| formula | symmetry | system | method | remark | result |
|---|---|---|---|---|---|
| rutile GeO2 | P42/mnm | Ga on Ge's site next to a vacancy of O, charge 0, spin 1/2, about Cs symmetry, nucleus: O with 3 Ge at 1.87 to 1.93 Å, 1.93 Å from the atom with the most spin, mean of 2 alike | HSE | this charge is never the stable one | ¹⁷O A_iso -73.1 MHz; anisotropic ¹⁷O hyperfine coupling constant b (A∥ = a + 2b) -7.82 MHz; nuclear quadrupole coupling constant of ¹⁷O 7.91 MHz; EFG asymmetry parameter η 0.10; spin-up minus spin-down electron count in the atom's Voronoi cell 0.058 electrons; site-projected net spin of s character (PAW sphere) 0.008 electrons |
| BaTiO₃–BaSnO₃ perovskite superlattice with (001) orientation | - | 2 and 2 cation planes in turn, stress-free, space group Amm2 | HSE06 on r²SCAN+rVV10 geometries | not checked against measurements | calculated band gap Eg 3.4 eV |
| amorphous Ga-Zn-O with Ga:Zn = 5:1 | - | Ga atom (bonded to 4 O at 1.81 to 1.90 Å) (the higher in coupling of 2 such), defect-free, quenched sample 7 | LAK on r²SCAN geometries | such values missed their lab check; a learned potential made the glass | ⁷¹Ga NMR quadrupolar coupling parameter C_Q 18.7 MHz |
| the reaction Si2H6* → SiH3SiH2* + H* on Si-terminated TaSi2(10-12) precovered with 9.2 Cl per nm² | - | 1.53 nm² cell | harmonic transition-state theory on RPBE//rev-vdW-DF2 | the layer has a lower arrangement that the search missed; the surface itself rearranges; counts from the reactant's rearranged layer; the top may be too high, as its layer is in a higher form than the reactant's; may include a further rebuilding of the surface; the layer is metastable; no saddle was found on the path | log10 of the reactive sticking coefficient at 300 °C, neglecting site blocking by the layer -28.2 |
| ordered Ga₀.₈₇₅Al₀.₁₂₅As | F-43m, no. 216 | potassium dopant on an aluminum site (K_{Al}), an ordered alloy, with the pure elements as reservoirs | HSE | not checked against measurements | formation energy for EF in the middle of the band gap 3.90 eV; stable charge state q at midgap EF -1 e; defect formation energy ΔHD,q (q = -1, EF = EV) 4.64 eV; defect formation energy ΔHD,q (q = -2, EF = EV) 5.46 eV |
| elementary step C₂H₅* → CH₃CH* + H* at the Hf/N-terminated (100) surface of HfN | - | - | rev-vdW-DF2 | - | C–H distance in the transition state, breaking bond 1.93 Å; imaginary frequency of the transition state (magnitude, rigid slab) 695 1/cm; total net Bader charge of the adsorbed species in the TS geometry -1.03 e; ZPE correction to the forward barrier -0.16 eV |
| bare tetragonal SrTiO3(001), SrO-ended | - | ordered monolayer of the sulfonic acid C4H10O3S (R-SO3H → RSO3* + H*, R = butyl, H* on a surface anion), 2.2 molecules per nm², 2 per cell | rev-vdW-DF2 | this kind of calculation missed its lab check; such tilts were far too large | mean chain tilt from the substrate normal 90.5 deg |
| amorphous SiO₂ film with Ru(0001) top and bottom electrodes and 1.1 × 10¹⁴ cm⁻² of extra oxygen | - | O atom (bonded to 1 Si at 1.60 Å and 1 Ti at 1.82 Å with an angle of 155°; bonded to the added Ti; 3.8 Å into the amorphous SiO2 from the electrode's outer plane) at Ti on Si's site (2.6 Å into the amorphous SiO2 from the electrode's outer plane) in a stack | LAK ΔSCF on r²SCAN geometries | atoms' shifts narrowly missed their lab check; one small model of the interface; the oxide's binding energies are probably too high | O 1s BE (vs. EF, calibrated to one measured line) 530.87 eV |
| a-SiO₂ with 4.1 surface OH sites per nm² | - | band of the Mo-Cl stretch of Cl bonded to Mo (one mode per cell) at the reacting site before the step O-H* + (O)2MoCl3* → (O)3MoCl2* + HCl (earlier: MoCl5 binds at O-H and loses Cl as HCl, then the grafted group loses Cl as HCl to another O-H), 1.5 nm² cell | GGA-PBEsol | not checked against measurements; one small patch, and a learned potential made the glass; less sure, as it couples to atoms that were held | surface-normal component of the infrared intensity per cell 18 km/mol |
| the reaction SiH4* → SiH3* + H* on Co/Si-terminated CoSi(100) precovered with 2.6 acac per nm² | - | 1.56 nm² cell, acac: acetylacetonate | rev-vdW-DF2 | the barrier may be too high, as the path starts above the reactants' lowest state | Si–H distance in the transition state, breaking bond 2.41 Å; imaginary frequency of the transition state (magnitude, rigid slab) 433 1/cm; total net Bader charge of the adsorbed species in the TS geometry -0.18 e; ZPE correction to the forward barrier -0.07 eV |
| polar orthorhombic (Pca21) HfO2 with Ti on 12.5% of the cation sites | - | (111) film at 0% biaxial strain, one quasi-random Hf28Ti4O64 cell, uniform polarization reversal with the polar and spacer layers swapping roles | HSE06 on r²SCAN+rVV10 geometries | - | calculated band gap Eg (at the transition state) 5.0 eV |
| β-Si3N4 | P63/m | Rh on Si's site, charge +1, no free-carrier scattering, 1e20 defects/cm³ | HSE06 (partly with r²SCAN force constants) + T-matrix and Boltzmann transport | the same calculation in r2SCAN missed its lab check on dopants that give free carriers; the defect's scattering is probably a little low; may not be converged in the phonon mesh; this method makes the pure crystal's conductivity far too high | 300 K lattice thermal conductivity k⊥c 49.4 W/m-K; κph(300 K) along c 88.5 W/m-K |